* α-Zn3P2 (P42/nmc): r2SCAN effective mass of electrons 0.21 m_e
* Sc(HCO2)3 (#167): r2SCAN+rVV10 effective mass of electrons 1.60 m_e
* Sr7H12Br2 (P-6): r2SCAN effective mass of electrons 3.10 m_e
* ZnVO(PO4) (C2/c): r2SCAN+U effective mass of electrons 2.30 m_e